Simulation summary

## YPt<sub>3</sub>As (100) surface (space group I4mm, tetragonal), 4.0 Å thick
MS-B86bl results
work function Φ: 3.80 eV

## YbHg (110) surface (space group Pm-3m, cubic), 10.4 Å thick
HSE06 results
work function Φ: 3.26 eV

## AlNbO<sub>4</sub> (space group C2/c, monoclinic), neutral interstitial H atom, cell size N<sub>atoms</sub> = 24
MS1 results
total spin magnetic moment of the cell: 1 μ_B
highest spin magnetic moment among all atomic sites: 0.731 μ_B

## Ti<sub>2</sub>Cr<sub>2</sub>CN<sub>3</sub> (11-20) surface (space group R-3m, rhombohedral), 7.4 Å thick
LDA results
total magnetic moment per atom: 0.00 Bohr magnetons per atom